| Formula | Space group | System | Method | Remark | Result |
|---|---|---|---|---|---|
| H3PO4-mediated Ga–As bond scission in the GaAs model cluster Ga(OH)2(H2O)-AsH2 in water | - | 2 additional explicit water molecules, 1 M etchant, pathway in which the metal first binds the incoming group | PBE0-D3(BJ)/SMD//B3LYP-D4 | this method missed its lab check; includes the metal's uptake of water; the metal may hold too few waters | complexation free energy at 25 °C (reactant complex minus separated reactants) -32.8 kJ mol⁻¹; ΔG‡(TS1) vs. separated reactants (Ga–O formation, 25 °C) 8.0 kJ mol⁻¹; ΔG of the first intermediate (bond unbroken, new non-aqua ligand on the metal) vs. separated reactants at 25 °C -41.7 kJ mol⁻¹; TS2 free energy vs. free reactants (2 H transfers, 25 °C) 16.0 kJ mol⁻¹; ΔG of the second intermediate vs. separated reactants (bond intact, new ligand other than H2O on the metal, 25 °C) -17.8 kJ mol⁻¹; ΔG(separated reactants → product complex) at 25 °C -13.4 kJ mol⁻¹ |
| MnCl2 bulk | R-3m | etch reaction MnCl2(s) + 2 Hacac(g) → Mn(acac)2(g) + 2 HCl(g) | ωB97M-V//r2SCAN+rVV10 | only r2SCAN+rVV10 has a lab check's verdict | overall reaction energy per atom removed 2.17 eV |
| gas-phase bond fission of GeS2 yielding GeS + S | - | - | PBE0-D3(BJ)//ωB97X-D3(BJ) | not checked against measurements | bond dissociation energy at 0 K 2.80 eV |
| one added water molecule (whole or as two hydroxyls) in amorphous In-Zn oxide (In:Zn = 1:5) | - | sites beside voids, averaged | HSE06 (relaxed in HSE06) | a learned potential made the glass; not checked against measurements, and a related check on crystals missed | ΔE(molecule → 2 OH) -0.92 eV |
| SiH(CH3)3 + HCl → SiCl(CH3)3 + H2 (gas-phase protonolysis) | - | - | ωB97X-D3(BJ) | - | 298 K reaction entropy at 1 bar -25.3 J/(mol K); change in zero-point energy on reaction -8.3 kJ mol⁻¹ |
| zb-GaN:Sc with Sc on 50% of cation sites | - | 0 GPa, Ga24Sc24N48 quasirandom supercell, single configuration | HSE06 on r2SCAN+rVV10 geometries | not checked against measurements | energy referenced to the wurtzite polymorph 100.0 meV per formula unit |
| amorphous HfO2 surface bearing 6.7 OH groups per nm² | - | HfCl4 adsorbed on a full inhibitor layer of iodoethane (bound by EtI → C2H5* + I*; 1.7 per nm²), less one molecule per cell,, lateral cell area: 1.19 nm² | transition-state theory on HSE06-D3(BJ)//r2SCAN+rVV10 | not checked against measurements; one patch of a glass that a learned potential made; with estimated vibrations | Arrhenius parameter Ea of molecular desorption at 250 °C 2.72 eV; log10[k_des,mol (s⁻¹)] at 150 °C -14.3; log10[k_des,mol (s⁻¹)] at 250 °C -8.0; log10[k_des,mol (s⁻¹)] at 350 °C -3.9 |
| bond scission of adsorbed CHC(CF3)O that gives CC(CF3)O* and H* on rhodium (211) | - | - | rev-vdW-DF2 | this method missed its lab check | energy barrier for the surface reaction from the adsorbed initial state 0.09 eV |
| bixbyite In2O3 | Ia-3 | Ni on In's site, on the In site with 6 O neighbours at a mean 2.18 Å, net spin 0 μB at charge +1 and 1 μB at charge 0 | HISS | a lower electronic state was found; the host also self-traps holes; such values missed their lab check | E_opt (vertical), hole photoionization to the valence band from charge +1 2.38 eV |
| Ti5Si3 | P63/mcm | interstitial Si | PBEsol | the same calculation in r2SCAN missed its lab check on diffusion in compounds; a lower path may exist | migration barrier in the basal plane 4.59 eV; sum of defect formation energy and basal-plane migration barrier, stoichiometric crystal at 300 °C 6.04 eV |
| elementary step CHCC* + * → CCC* + H* on TaSi2(10-12) with Si termination | - | - | optB88-vdW//rev-vdW-DF2 | the same calculation in rev-vdW-DF2 missed its lab check; the surface itself rearranges | energy barrier for the surface reaction from the adsorbed initial state 1.28 eV |
| gaseous GeH(NMe2) | - | name: (dimethylamido)hydridogermanium | binary-encounter-Bethe (BEB) theory on Hartree-Fock orbitals with an ωB97M-V threshold | not checked against measurements | peak value of the total electron ionisation cross-section Q_ion 11.8 Å²; electron energy E_max at peak ionization cross section 68 eV |
| Pca2₁ Hf0.5Zr0.5O2 with 6.25% Y on cation sites, compensated by vacancies on 1.56% of O sites | - | lattice-matched to the polar phase's (111) plane under -1% biaxial strain, own minimum-energy orientation, cation disorder from a single Hf15Zr15Y2O63 SQS | r2SCAN | not checked against measurements | energy difference from the polar Pca2_1 film, E − E_film(Pca2_1) -0.1 meV per formula unit |
| Pd5Cu5B2 | F-43m | after r2SCAN structural relaxation | PBEsol + Boltzmann transport with a constant mean free path | not checked against measurements | orbital magnetoresistance with the field perpendicular to the current (three-axis average, field × mean free path = 100 T nm) 5.1 %; orbital magnetoresistance with the field perpendicular to the current (three-axis average, field × mean free path = 1000 T nm) 82 %; orbital Δρ/ρ (B ∥ I, three-axis average, Bℓ = 100 T nm) 1.1 %; orbital Δρ/ρ (B ∥ I, three-axis average, Bℓ = 1000 T nm) 15 % |
| BO + I⁺ + 2e⁻ channel in the electron ionization of gas-phase BOI | - | - | ωB97M-V//ωB97X-D3(BJ) | not checked against measurements | thermochemical onset at 0 K 13.95 eV |
| bare RuAl(110) | - | F atom (in FS; bonded to S) of reacted SF4 (split into FS (on Ru), F (on Al) and 2 × F (on Al and Ru)), coverage 1.00 per nm² | PBEsol ΔSCF on r2SCAN+rVV10 geometries | its lab check passed, but had no case like this; other products may be lower | F 1s core-level binding energy (CLBE, Fermi-level reference, aligned to one measured peak) 683.69 eV |
| AlH3Cl on Al/Ni-terminated NiAl(110) | - | - | rev-vdW-DF2 | this method missed its lab check | formation energy E_f with respect to solid aluminum and gaseous HCl and H2 -2.35 eV |
| Zr(NMe2)4 adsorbed on α-cristobalite SiO2(101) with 2.4 OSiMe3 and 2.4 OH per nm² | - | associative (non-dissociative) adsorption at 0.61 nm⁻² | rev-vdW-DF2//r2SCAN+rVV10 | not checked against measurements; one of several forms of this termination | ΔE_ads (negative means binding) -0.72 eV |
| gas-phase reaction [Ga(NHMe)3]2 → 2 Ga(NHMe)3 | - | - | a collision-limit estimate on ωB97M-V//PBE0-D3(BJ) | not checked against measurements | log10 of an upper bound on the high-pressure rate constant in s⁻¹ at 200 °C 2.6; log10 of an upper bound on the high-pressure rate constant in s⁻¹ at 300 °C 5.7; log10 of an upper bound on the high-pressure rate constant in s⁻¹ at 400 °C 7.8 |
| bare Mo(110) | - | reaction Mo(NtBu)2(NMe2)2 → Mo(NtBu)2(NMe2)* + NMe2* (Mo(NtBu)2(NMe2)2 = bis(tert-butylimido)bis(dimethylamido)molybdenum) at a full inhibitor layer of butanethiol (bound by BuSH → C4H9S* + ½ H2; 5.9 per nm²), 1.54 nm² cell | rev-vdW-DF2//r2SCAN+rVV10 | not checked against measurements; a surface atom is drawn up, over an unknown barrier; its electronic state is in doubt; the top may be a constrained point on the way into the layer | transition-state energy relative to the separated reactants 7.41 eV; ΔE‡ shift of the TS level by the inhibitor (inhibited − uninhibited, best site on each) 11.43 eV |
| reaction cyclo[CH2CH2CH2CH2CH2CH]* → cyclo[CH2CH2CH2CH2CHCH]* + H* on Si-terminated TiSi(210) (axes b < c < a) | - | - | harmonic transition-state theory on r2SCAN+rVV10//rev-vdW-DF2 | the same calculation in rev-vdW-DF2 missed its lab check on barriers | log₁₀ of the forward rate constant kf (s⁻¹) at 200 °C 5.4; log₁₀ of the forward rate constant kf (s⁻¹) at 300 °C 6.9; log₁₀ of the forward rate constant kf (s⁻¹) at 400 °C 7.9; 300 °C reverse rate constant per site at unit coverages, log10(k/s⁻¹) 7.5 |
| product complex (PC) for the ligand exchange MoO2Cl2(g) + AlI3(g) → MoO2ClI(g) + AlClI2(g) | - | singlet state | ωB97X-D3(BJ) | - | molar entropy at 298 K and 1 bar referenced to the isolated reactants -174.0 J/(mol K); r_O–Al (extra reactant–reactant bond) 1.86 Å; Mayer bond order of the additional O–Al bond between the two reactants 0.65; Hirshfeld partial charge summed over the first reactant's atoms 0.01 e |
| two-atom system of uncharged Al and V in free space | - | most stable electronic state found | scalar-relativistic r2SCAN | - | relative energy E_rel of the second-lowest vs. the lowest electronic configuration found at 0.15 Å 0.19 eV; relative energy E_rel of the second-lowest vs. the lowest electronic configuration found at 0.2 Å 0.18 eV; relative energy E_rel of the second-lowest vs. the lowest electronic configuration found at 0.25 Å 0.98 eV; relative energy E_rel of the second-lowest vs. the lowest electronic configuration found at 0.8 Å 0.03 eV; relative energy E_rel of the second-lowest vs. the lowest electronic configuration found at 0.9 Å 0.11 eV; relative energy E_rel of the second-lowest vs. the lowest electronic configuration found at 1 Å 0.13 eV |
| gas-phase EI fragmentation pathway Si(CF3)F + e⁻ → [SiF]⁺ + CF3 + 2e⁻ | - | - | B2GP-PLYP-D3(BJ)//ωB97X-D3(BJ) | not checked against measurements | thermochemical onset at 0 K 10.25 eV |
| P21/c Hf0.5Zr0.5O2 co-doped with 12.5% Y and 6.25% Ce on the cation sublattice, charge-compensated by vacancies on 3.12% of O sites | - | 0 GPa, Hf13Zr13Y4Ce2O62 quasirandom supercell, single configuration | HSE06 on r2SCAN+rVV10 geometries | not checked against measurements; the polar phase is strongly distorted; a more distorted form of the stress-free polar phase is lower; the monoclinic phase is strongly distorted | highest occupied energy level vs. that of the polar Pca2_1 polymorph, aligned on the anions -0.08 eV; E_CBM − E_CBM(polar Pca21 phase), aligned at the anions -0.31 eV |
| O vacancy near the interface of HfO2 on SiO2 on Si(001) | - | 0.3 Å into the Si from interface 1, the upper (001) face of Si against SiO2, total charge 0, reaction: among the atoms of Si-Si + HCl, a step that breaks Si-Si, Hf-Cl and O-H and forms Si-H, Si-Cl and Si-H | HSE06 | one path at one site in one model; a more direct path may be much lower; an end point may not be fully relaxed; more than one step, with one saddle converged; not checked against measurements | saddle-point energy relative to the neutral site and HCl at infinite separation 1.14 eV |
| aqueous cleavage of the Si-O bond of Si(CH=CH2)(OH)2-OSiH3 (a cluster model of a low-k film or a silane's monolayer) by acid hydrolysis with H3O⁺ | - | 3 extra explicit H2O, [etchant] = 1 M, direct, adduct-free alternative to the lowest pathway found | ωB97M-V/C-PCM//B3LYP-D4 | this method missed its lab check; probably too high, as the hydronium must stay beside the bond | Gibbs free energy barrier at 25 °C (largest rise from the reactants or any preceding minimum) 102.9 kJ mol⁻¹ |
| CoSi | P213 | free-standing 0.59 nm diameter [111] nanowire, 20 atoms per repeat, as Co10Si10, 300 K, current along the wire | PBEsol on rescaled r2SCAN geometries | not checked against measurements; a lower magnetic state may have been missed | ballistic quantum conductance at ΔEF = -0.2 eV 2.13 G₀; ballistic quantum conductance at ΔEF = -0.1 eV 1.82 G₀; ballistic quantum conductance at ΔEF = +0.1 eV 1.72 G₀; ballistic quantum conductance at ΔEF = +0.2 eV 1.55 G₀ |
| SiH3SiH2SiH2* on the Si-terminated RhSi(011) surface (MnP structure type, axes b < a < c) | - | - | rev-vdW-DF2 | - | adsorbate net charge from Bader charge analysis 0.36 e; ΔΦ_ads at an area of 1.58 nm² per adsorbate -0.08 eV; upper end of the adsorbate's harmonic vibrational spectrum 2112 cm^-1 |
| formation of SiHCl2* and Cl* from SiHCl3* on the Ni/Si-terminated NiSi(111) slab at an initial coverage of 2.6 Si* per nm² | - | simulation cell of 1.16 nm² in the surface plane | optB88-vdW//rev-vdW-DF2 | the same calculation in rev-vdW-DF2 missed its lab check on clean surfaces' barriers; the clean surface was searched harder than the layer | change in transition-state energy from the clean surface, with both energies relative to the gas 0.46 eV |
| Al(CH3CH(CH2)CH3)2(CH2CHCH2) adsorbed on Al/Ir-terminated IrAl(110) | - | - | detailed balance with unit sticking on optB88-vdW//rev-vdW-DF2 | the same calculation in rev-vdW-DF2 missed its lab check on binding energies; a pose with a barely broken bond is lower; some starts fell apart, so it may be short-lived | log10 of the desorption rate constant in s⁻¹ at 200 °C -9.6; log10 of the desorption rate constant in s⁻¹ at 300 °C -4.3; log10 of the desorption rate constant in s⁻¹ at 400 °C -0.7 |
| wurtzite GaN | P63mc | O on N's site next to Sn on Ga's site, charge 0, atom: Ga with 1 O at 1.91 Å and 3 N at 1.94 to 1.95 Å, 1.9 Å from the defect | HSE06 ΔSCF on r2SCAN geometries | such values missed their lab check, which had only other elements | EB(Ga 2p) − EB(Ga 2p, perfect crystal) 0.19 eV |